DFT results

gaseous CF3COOH⁻ (doublet, anion of: trifluoroacetic acid) was studied in ωB97X-D3(BJ) (remark: the ion is at best metastable), where its least positive Hirshfeld charge on one F atom equals -0.15 e, its most positive Hirshfeld charge on one F atom equals -0.13 e, its least positive Hirshfeld charge on one C atom equals -0.10 e, its most positive Hirshfeld charge on one C atom equals 0.13 e, its Hirshfeld charge on the OH group equals -0.17 e and its Hirshfeld charge on the O atom that bears no H equals -0.46 e. gaseous CF3CH=CHF⁺ (doublet, cation of: (E)-1,3,3,3-tetrafluoropropene) was studied in ωB97X-D3(BJ), where its least positive Hirshfeld charge on one F atom equals -0.02 e, its most positive Hirshfeld charge on one F atom equals 0.11 e, its least positive Hirshfeld charge on one CH group equals 0.27 e, its most positive Hirshfeld charge on one CH group equals 0.43 e, its Hirshfeld charge on the C atom that bears no H equals 0.25 e and its lowest Hirshfeld spin population on one F atom equals 0.02.